Calculated properties

## ScAgV2O7 (space group C2), Mo substituting for V, 1 in 6
DFT (PBEsol) results
total spin magnetic moment of the cell: 1 μ_B
maximum spin magnetic moment on a single atom: 0.274 μ_B